DFT results

tetragonal CrPt$_{4}$AuP in P4/mmm | PET-OMat-S (machine-learned potential) | modulus of rigidity (Hill average): 54.12 GPa | Young's modulus (Voigt–Reuss–Hill average): 147.0 GPa | second-order elastic constant C$_{11}$: 237.1 GPa | second-order elastic constant C$_{12}$: 172.8 GPa | second-order elastic constant C$_{13}$: 116.4 GPa | second-order elastic constant C$_{33}$: 271.2 GPa
tetragonal Fe$_{3}$CoNi$_{12}$ in P4/mmm | SevenNet-0 (machine-learned potential) | modulus of rigidity (Hill average): 58.02 GPa | Young's modulus (Voigt–Reuss–Hill average): 157.0 GPa | second-order elastic constant C$_{11}$: 225.9 GPa | second-order elastic constant C$_{12}$: 155.7 GPa | second-order elastic constant C$_{13}$: 155.5 GPa | second-order elastic constant C$_{33}$: 221.7 GPa